baddeleyite-type hafnium dioxide, vacancy–silicon complex (Va(O)–Si(Hf)), 3-coordinate O site, mean O–Hf bond length 2.08 Å, spin-only moments 1 μB (charge +1) and 0 μB (charge 0), charge 0 in a higher-lying local minimum / HISS (remark: one charge is never the lowest (negative U); such values missed their lab check) / vertical PL energy, conduction band electron captured by the defect at q = +1: 0.14 eV / vertical optical transition energy for electron ionization at q = 0: 2.61 eV